ScPdAuZn (F-43m) / WC / electronic DOS in a window of about ±0.2 eV centered on the Fermi energy 0.467 states/eV per atom / mean Fermi speed 7.013 10⁵ m/s
CaMg2S3 (Immm) / DFT (r2SCAN) / electron band mass 0.46 m0
AlNbO4 (F-43m) / r2SCAN+D3(BJ)-ATM / average volume per atom 23.5 Å^3/atom
wurtzite-stannite Cu2HgSiS4 / DFT-PBEsol / heat of formation -0.45 eV/atom
GaAlBiSb (Cc), applied [001]–[010] shear of +3% / PET-OMat-S (machine-learned potential) / lowest optical phonon frequency at Γ (imaginary shown as negative) 42.55 cm⁻¹
Y6Cr2InN3 (C2/m) / DFT-PBEsol (remark: not the ground state) / average bond length from In to its 12 closest atoms 3.319 angstrom / average bond length from Cr to its 12 closest atoms 3.317 angstrom
Ga2S2Se (Imm2) / hybrid DFT (HSE06) (remark: doubtful: it includes the strain energy of another functional's geometry) / heat of formation -0.73 eV/atom
GaNbO4 (F-43m) / DFT-PBEsol (remark: without LO-TO splitting) / maximum zone-center phonon frequency (no LO-TO splitting) 1015 cm⁻¹
Mo2P3 (P-6m2) / hybrid DFT (HSE06) / electronic DOS in a window of about ±0.2 eV centered on the Fermi energy 0.157 states/eV per atom
1T-PdSe2 (P-3m1), applied [0001]–[1-100] shear of +0.75% / hybrid DFT (HSE06) / lowest optical phonon frequency at Γ (imaginary shown as negative) 146.3 cm⁻¹
CaLi2S2 (P-3m1) / PBEsol+D3(BJ) / average volume per atom 17.4 Å^3/atom
CsRb2MgBr5 (Immm) / DFT (LDA) / heat of formation -2.00 eV/atom
TiOsTe (F-43m), lattice parameters set to TiFeTe values / N12 / calculated E_g^dir 1.559 eV
HfIr2Ga (I4/mmm) / TM / electronic DOS in a window of about ±0.2 eV centered on the Fermi energy 0.218 states/eV per atom / mean Fermi speed 8.873 10⁵ m/s
SnNi3Ge2 (P6/mmm) / r2SCAN+rVV10 / electronic DOS in a window of about ±0.2 eV centered on the Fermi energy 0.574 states/eV per atom
ordered Zn0.25Cd0.75Te (P3m1) / DFT (r2SCAN) / electron band mass 0.10 m0